At the DFT (PBEsol) level, Cd3S2Te (Cm, No. 8) (biaxial ε∥ = +3%, (001) plane) shows a volume per atom of 28.6 Å³/atom.
At the HSE06 hybrid DFT level, Nb2P3 (C2/m, No. 12) shows a volume per atom of 17.2 Å³/atom.
At the r2SCAN meta-GGA level, BiHgBaNa (F-43m, No. 216) shows a volume per atom of 33.7 Å³/atom.
According to HISS, Ta2MoAl7Co (Cm) has a volume per atom of 14.9 Å³/atom.
At the HISS level, Ti7Sn (I4/mmm) (remark: doubtful) shows a volume per atom of 17.8 Å³/atom.
According to r2SCAN+SOC, YBa2SrTe4 (P2/m, No. 10) has a volume per atom of 37.7 Å³/atom.
At the r2SCAN meta-GGA level, Ga3Al5P7As (R3m) (-0.75% biaxial strain in the (0001) plane) shows a volume per atom of 20.4 Å³/atom.
At the PET-MAD-S 1.6 (machine-learned potential) level, Al2Hf5N3 (R-3m, No. 166) (-0.5% uniaxial strain parallel to [11-20]) shows a volume per atom of 14.8 Å³/atom.